Simulation summary

r²SCAN gives La$_{3}$Ni$_{2}$RhSn$_{3}$ (P$\bar{6}$2m) a La 5d orbital occupancy per atom of 2.3, an E$_{F}$-referenced center of mass of the occupied La 5d partial DOS of -2.20 eV, a La 4f orbital occupancy per atom of 0.2, an E$_{F}$-referenced center of mass of the occupied La 4f partial DOS of -1.38 eV, a Ni 3d orbital occupancy per atom of 8.9 and an E$_{F}$-referenced center of mass of the occupied Ni 3d partial DOS of -1.61 eV.
r2SCAN+rVV10 predicts that Rb2CaCdP2 (Ibam) has a Rb 4p orbital occupancy per atom of 6.0, a normalized first moment of the occupied Rb 4p projected density of states about the VBM of -11.82 eV, a Cd 4d orbital occupancy per atom of 10, a normalized first moment of the occupied Cd 4d projected density of states about the VBM of -8.05 eV, a P 3p orbital occupancy per atom of 4.8 and a normalized first moment of the occupied P 3p projected density of states about the VBM of -1.09 eV.
r²SCAN gives NiPd$_{4}$ZnGa$_{2}$ (P4/mmm) a Ni 3d orbital occupancy per atom of 8.9, an E$_{F}$-referenced center of mass of the occupied Ni 3d partial DOS of -1.13 eV, a Pd 4d orbital occupancy per atom of 9.4, an E$_{F}$-referenced center of mass of the occupied Pd 4d partial DOS of -3.61 eV, a Zn 3d orbital occupancy per atom of 10 and an E$_{F}$-referenced center of mass of the occupied Zn 3d partial DOS of -7.78 eV.
r2SCAN+U gives KNiAsO4 (R-3) an As 4p orbital occupancy per atom of 1.2, a normalized first moment of the occupied As 4p projected density of states about the VBM of -4.79 eV, an O 2p orbital occupancy per atom of 5.1 and a normalized first moment of the occupied O 2p projected density of states about the VBM of -2.57 eV.
r2SCAN+U predicts that Na$_{2}$LaPuO$_{6}$ (P2$_{1}$/c) has a La 5d orbital occupancy per atom of 1.1, a normalized first moment of the occupied La 5d projected density of states about the VBM of -2.26 eV, a La 4f orbital occupancy per atom of 0.2, a normalized first moment of the occupied La 4f projected density of states about the VBM of -1.25 eV, a Pu 6d orbital occupancy per atom of 1.7 and a normalized first moment of the occupied Pu 6d projected density of states about the VBM of -2.96 eV.
r²SCAN gives La$_{2}$ScNiRh$_{2}$Sn$_{3}$ (Amm2) a Ni 3d orbital occupancy per atom of 8.9, an E$_{F}$-referenced center of mass of the occupied Ni 3d partial DOS of -1.87 eV, a Rh 4d orbital occupancy per atom of 8.4, an E$_{F}$-referenced center of mass of the occupied Rh 4d partial DOS of -2.21 eV, a Sn 5s orbital occupancy per atom of 1.4 and an E$_{F}$-referenced center of mass of the occupied Sn 5s partial DOS of -7.58 eV.
r²SCAN gives CrRu3 (Imm2) a Cr 3d orbital occupancy per atom of 4.9, an E$_{F}$-referenced center of mass of the occupied Cr 3d partial DOS of -2.16 eV, a Ru 4d orbital occupancy per atom of 7.2 and an E$_{F}$-referenced center of mass of the occupied Ru 4d partial DOS of -3.02 eV.
r2SCAN+rVV10 predicts that Ba$_{2}$MgIn$_{2}$Bi$_{4}$ (C2/m) has a Ba 5p orbital occupancy per atom of 6.0, an E$_{F}$-referenced center of mass of the occupied Ba 5p partial DOS of -14.51 eV, an In 5s orbital occupancy per atom of 1.4, an E$_{F}$-referenced center of mass of the occupied In 5s partial DOS of -5.61 eV, an In 5p orbital occupancy per atom of 2.0 and a Bi 6s orbital occupancy per atom of 1.8.